Calculated properties

With PET-OMat-S (machine-learned potential), we obtain for FeMn2Te4 [C2/m] a lowest Γ-point phonon frequency excluding acoustic modes (imaginary reported as negative) of 58.99 cm⁻¹.
With DFT-PBEsol, we obtain for PbSi5 [Fmm2] (at 2 GPa) an average volume per atom of 23.4 Å³ per atom.
Calculations on Mn7CuN2 [P4/mmm] with MVS yield an electronic density of states near the Fermi level (within about 0.2 eV) of 0.570 states/eV per atom, an electron spin polarization in an energy window around E_F of -47.57 % and a largest on-site spin moment of 4.002 Bohr magnetons.
With MS-B86bl, we obtain for Ru3Ni [P4/mmm] a calculated energy band gap of 0.00 eV.
Calculations on Ba2InSnAs [P21/m] with hybrid DFT (HSE06) yield a calculated minimum direct band gap of 0.332 eV.
Calculations on Cu2SnSiF12 [P-1] with DFT (r2SCAN) yield an average volume per atom of 11.9 Å³ per atom.
With r2SCAN+rVV10, we obtain for Cu2MoI6 [R-3] a D_calc of 5.624 g cm⁻³, a mean distance to the closest neighbouring atom of 2.535 Å, a unit-cell edge length a of 7.065 Å, a lattice constant c of 20.17 Å and a mean bond length between the I site and its 2 nearest neighbours of 2.646 Å.
Calculations on Al4BAs5 [I-4m2] with GFN1-xTB (tight binding) yield a lowest Γ-point phonon frequency excluding acoustic modes (imaginary reported as negative) of 14.97 cm⁻¹.
Calculations on TiFe2Al [P4/mmm] (-2.25% biaxial strain in the (100) plane) with DFT-PBEsol yield an average volume per atom of 11.7 Å³ per atom.
With DFT-PBEsol, we obtain for Cd3WN4 [I-42m] a D_calc of 7.918 g cm⁻³, a mean distance to the closest neighbouring atom of 2.016 Å, a unit-cell edge length a of 4.982 Å, a lattice constant c of 9.754 Å and a mean bond length between the Cd site and its 4 nearest neighbours of 2.244 Å.
With BEEF-vdW, we obtain for Hf2ZrSnS8 [P1] (remark: doubtful: it includes the strain energy of another functional's geometry) a ΔH_f of -1.29 eV atom⁻¹.
With PBEsol+DMFT, we obtain for GaPdMn2N [P4/mmm] (at the lattice parameters of FePdMn2N) a largest long-lived d-shell local moment in the paramagnetic state of 2.933 Bohr magnetons and a largest instantaneous d-shell moment m_inst of 3.221 Bohr magnetons.
Calculations on ordered SnS0.2Te0.8 [R-3m] with DFT (r2SCAN) yield an average volume per atom of 30.6 Å³ per atom.
With MACE-MPA-0+D3(BJ) (machine-learned potential), we obtain for PbRuO3 [P21/m] (remark: doubtful: it relaxed to a cell whose proportions differ from the given one's by over 8%) an average volume per atom of 13.4 Å³ per atom.
With rev-vdW-DF2, we obtain for 3R-WS2 [R3m] (+1.5% uniaxial strain along [1-100]) a calculated minimum direct band gap of 1.775 eV. Experiment gives unstrained WS2 (3R, R3m) a smallest direct gap of 2.06 eV (77 K, A exciton transition energy, exciton binding not added).
With DFT-PBEsol, we obtain for Ni5Si [Cmmm] (magnetic moments reversed on every other (100) plane) an average volume per atom of 10.3 Å³ per atom.
With vdW-DF3-opt1, we obtain for InGa2 [I4/mmm] (remark: doubtful) an electronic density of states near the Fermi level (within about 0.2 eV) of 0.373 states/eV per atom and a Fermi velocity averaged over the Fermi surface of 12.18 10⁵ m/s.
Calculations on CoAuCu3In [P3m1] with DFT (r2SCAN) yield an average volume per atom of 14.1 Å³ per atom.
Calculations on LiPt4Ni2Pd2 [Imm2] with r2SCAN+rVV10 (remark: doubtful: it includes the strain energy of another functional's geometry) yield a ΔH_f of -0.13 eV atom⁻¹.
With B3PW91, we obtain for LiHg2AlSe4 [I-42m] a calculated energy band gap of 1.90 eV.
Calculations on ScGaAl2O6 [P-3m1] with hybrid DFT (HSE06) yield a calculated minimum direct band gap of 5.159 eV.
Calculations on CdMnO3 [I4/mcm] (on the lattice of CdTiO3) with WC yield an electronic density of states near the Fermi level (within about 0.2 eV) of 0.185 states/eV per atom, an electron spin polarization in an energy window around E_F of 88.56 % and a largest on-site spin moment of 2.793 Bohr magnetons.
Calculations on Hf4C3N [Cmmm] with DFT (LDA) yield an electronic density of states near the Fermi level (within about 0.2 eV) of 0.170 states/eV per atom.
With DFT (r2SCAN), we obtain for Rh2CoNiAl4 [P4mm] an electronic density of states near the Fermi level (within about 0.2 eV) of 0.291 states/eV per atom, an electron spin polarization in an energy window around E_F of 21.55 % and a largest on-site spin moment of 0.869 Bohr magnetons.
With optPBE-vdW, we obtain for ordered Sn0.5Ge0.1Si0.4 [Cm] (remark: doubtful: it includes the strain energy of another functional's geometry) a ΔH_f of 0.15 eV atom⁻¹.
Calculations on Mg2PtPd3 [Cmmm] with PET-OMat-S (machine-learned potential) yield an average volume per atom of 15.9 Å³ per atom.
Calculations on BaRh3Sn2 [P6/mmm] with WC (remark: doubtful: it includes the strain energy of another functional's geometry) yield a ΔH_f of -0.55 eV atom⁻¹.
Calculations on Cs2KMoBr6 [Fm-3m] with DFT (LDA) (remark: doubtful: the result may have an error that comes from the set-up or the analysis) yield a largest on-site spin moment of 2.062 Bohr magnetons.
Calculations on MoZn6 [Fm-3m] with SCAN+rVV10 yield an electronic density of states near the Fermi level (within about 0.2 eV) of 0.575 states/eV per atom.
Calculations on MnIn2SnO6 [R3] with DFT-PBEsol yield a net magnetization of 0.49 μB/atom.
With DFT-PBEsol, we obtain for NaCuIn2Se4 [Ama2] a ΔH_f of -0.50 eV atom⁻¹.
With DFT (r2SCAN), we obtain for Mg3HgS4 [P-43m] a unit-cell edge length a of 5.719 Å, a D_calc of 3.567 g cm⁻³ and a mean distance to the closest neighbouring atom of 2.462 Å.